1. amorphous HfO2 with 6.7 OH per 100 Å² of surface, SiH3Cl adsorbed, simulation cell cross-section 1.19 nm²: r2SCAN+rVV10 (remark: one patch of a glass that a learned potential made) shortest distance from the molecule's Si to the surface's O 1.83 Å, shortest distance from the molecule's Cl to the surface's H 1.96 Å, maximum Si-Cl bond elongation upon adsorption 15 %, Q_Bader(adsorbate) 0.03 e